DFT results

Ni$_2$InSn (space group Pmm2); GGA-PBEsol; density of states within about 0.4 eV of the Fermi energy 0.512 states/eV per atom
Ba$_2$SrCa (space group Cm); HSE06; density of states within about 0.4 eV of the Fermi energy 1.252 states/eV per atom
Ta$_6$CN$_2$ (space group P$\bar{3}$m1), neutral C$_\text{N}$, 36-atom cell; HSE06; density of states within about 0.4 eV of the Fermi energy 0.320 states/eV per atom
Sc5Fe2Cu (space group Fmmm); r²SCAN+rVV10+SOC; density of states within about 0.4 eV of the Fermi energy 1.071 states/eV per atom
TiNi4Cu (space group F-43m), Hf substituting for Ti, 1 in 4; GGA-PBEsol; density of states within about 0.4 eV of the Fermi energy 0.741 states/eV per atom
CoPtAl$_6$ (space group Cm); rMGGAC; density of states within about 0.4 eV of the Fermi energy 0.420 states/eV per atom; spin polarization ratio near the Fermi energy -16.66 %; largest atomic spin magnetic moment 1.675 μB
VCuAl (space group I4mm), neutral H$_\text{i}$, 27-atom cell; GGA-PBEsol; density of states within about 0.4 eV of the Fermi energy 0.535 states/eV per atom
CaPd3Au2 (space group P6/mmm), Pt substituting for Pd, 16.7% Pt; GGA-PBEsol; density of states within about 0.4 eV of the Fermi energy 0.562 states/eV per atom